{"compound": "RuTi3", "space_group": "No. 63", "method": "MACE-MPA-0 (machine-learned potential)", "lowest optical phonon at the zone centre (negative if imaginary) [cm⁻¹]": 136.3}
{"compound": "C2N3Nb4Ta", "space_group": "No. 187", "method": "r²SCAN", "density [g/cm³]": 9.247, "mean distance to the nearest neighbour [Å]": 2.224, "lattice constant a [Å]": 2.992, "lattice constant c [Å]": 14.33, "mean distance from the Ta site to its 6 nearest neighbours [Å]": 2.263}
{"compound": "Ga2MgSrZn", "space_group": "No. 119", "system": "at 2 GPa", "method": "GGA-PBEsol", "volume [Å³ per atom]": 20.6}
{"compound": "KPSSe", "space_group": "No. 9", "system": "fixed KSeAsS cell", "method": "MACE-MPA-0 (machine-learned potential)", "highest zone-centre vibration of the computed cell [cm⁻¹]": 471.4}
{"compound": "Ru3Ta4W", "space_group": "No. 139", "method": "WC", "density of states within about 0.2 eV of the Fermi level [states/eV per atom]": 0.833}
{"compound": "ordered Mg0.4Zn0.6S0.8Se0.2", "space_group": "No. 160", "method": "PET-OMAD-S (machine-learned potential)", "lowest optical phonon at the zone centre (negative if imaginary) [cm⁻¹]": 32.84}
{"compound": "MgY2N", "space_group": "P63/mmc", "method": "HSE", "theoretical band gap [eV]": 0.00}
{"compound": "ordered Mg0.25Cd0.75Se", "space_group": "No. 25", "method": "HSE", "theoretical band gap [eV]": 1.95}
{"compound": "antiperovskite AlCSc3", "method": "WC", "density of states within about 0.2 eV of the Fermi level [states/eV per atom]": 0.228}
{"compound": "WRuIr2", "space_group": "P4/mmm", "method": "PET-OMat-S (machine-learned potential)", "remark": "without LO-TO splitting", "highest zone-center phonon frequency [cm⁻¹]": 187}
{"compound": "NiAl5", "space_group": "I4/mcm", "method": "WC", "remark": "doubtful: it includes the strain energy of another functional's geometry", "formation energy [eV per atom]": -0.26}
{"compound": "TlSb2O4Br", "space_group": "P4/mmm", "method": "r2SCAN+D4", "theoretical band gap [eV]": 1.07}